First-principles data

Si(100)-(2×1) with one NH2 and one H coadsorbed on each dimer in a non-alternating arrangement along the row, F atom (in F4S, which has no bond to the surface; bonded to S; one of 2 alike) of reacted SF6 (split into F4S (with no bond to the surface) and 2 × F (on Si)), coverage = 0.85/nm2; r2SCAN+rVV10 (remark: other products may be lower); bond length F-S 1.57 Å; height above the adsorbate-free surface's top heavy atom 3.3 Å